First-principles data

| Crystal | Symmetry | Method | Result |
|---|---|---|---|
| Ag<sub>4</sub>S<sub>8</sub>Sb<sub>3</sub> | R-3m, rhombohedral | r2SCAN | mean Bader charge on silver atoms 0.50 e; mean Bader charge on antimony atoms 1.40 e; mean Bader charge on sulfur atoms -0.77 e |
| BaSbSe3 | P21/c | r2SCAN+rVV10 | minimum antimony–selenium bond distance d<sub>min</sub> 2.62 Å; minimum barium–selenium bond distance d<sub>min</sub> 3.23 Å |
| CuZn<sub>4</sub> | I4/m, tetragonal | r2SCAN | DOS(E<sub>F</sub>) 0.26 per eV per atom |
| Bi<sub>2</sub>In<sub>4</sub>S<sub>9</sub> | P-3c1, trigonal | r2SCAN | heat of formation -0.60 eV/atom |
| Ge<sub>2</sub>Ti<sub>2</sub>W | P4/mbm, tetragonal | r2SCAN | elastic constant C<sub>11</sub> 279 GPa; elastic constant C<sub>12</sub> 206 GPa; elastic constant C<sub>13</sub> 102 GPa; elastic constant C<sub>33</sub> 249 GPa; elastic constant C<sub>44</sub> 121 GPa; elastic constant C<sub>66</sub> 115 GPa |
| CSiV<sub>2</sub> | P6<sub>3</sub>/mmc, hexagonal | r2SCAN | unscreened Drude plasma energy 3.50 eV; smallest principal Drude plasma energy ħω_p 3.32 eV; lowest plasmon energy 21.91 eV; solar absorptance at zero transmittance 46 %; light transmittance τ<sub>v</sub> of a 10 nm layer 26 %; hyperbolic window width 0.00 eV |
| Bi<sub>2</sub>Ca<sub>2</sub>O<sub>5</sub> | P-1, triclinic | r2SCAN | average electron effective mass 3.30 m₀ |
| GdNb2N4 | Cmcm | r2SCAN | heat of formation -1.42 eV/atom |
| Cd<sub>2</sub>Cs<sub>3</sub>O<sub>6</sub>Pa | P-3m1, trigonal | r2SCAN | principal component of the electric field gradient at the cadmium site 36.5 ×10²¹ V/m²; asymmetry parameter of the electric field gradient at Cd 0.00; principal component of the electric field gradient at the protactinium site -17.5 ×10²¹ V/m²; asymmetry parameter of the electric field gradient at Pa 0.00; principal component of the electric field gradient at the oxygen site 5.66 ×10²¹ V/m²; asymmetry parameter of the electric field gradient at O 0.21 |
| LiUI4 | C2/m | r2SCAN+rVV10 | ΔE<sub>hull</sub> 50 meV per atom; cohesive energy per atom 3.48 eV/atom; density ρ 5.35 g/cm³; E<sub>form</sub> (SOC) -1.200 eV/atom |
| SnV3O8 | Cm | r2SCAN+U | mean Bader charge on tin atoms 2.65 e; mean Bader charge on vanadium atoms 2.20 e; mean Bader charge on oxygen atoms -1.16 e |
| NiO<sub>5</sub>Tc | C2/c, monoclinic | r2SCAN+U | c-axis hole effective mass 0.80 m₀; effective mass of holes normal to the (100) plane 36 m₀ |
| C3H7N4Cl | C2/c | r2SCAN+rVV10 | mean Bader charge on carbon atoms 0.60 e; mean Bader charge on hydrogen atoms 0.34 e; mean Bader charge on nitrogen atoms -0.85 e; mean Bader charge on chlorine atoms -0.77 e |
| BaPdAuIn | R3m | r2SCAN | D(E<sub>F</sub>) with spin-orbit interaction 0.47 per eV per atom |
| GaAlP2 | P-4m2 | r2SCAN | splitting of the top two valence bands 0.00 eV |
| Ga<sub>2</sub>MgO<sub>6</sub>V | P1, triclinic | HSE06 | maximum absolute local magnetic moment on V (atomic-sphere integration) 0.77 Bohr magnetons |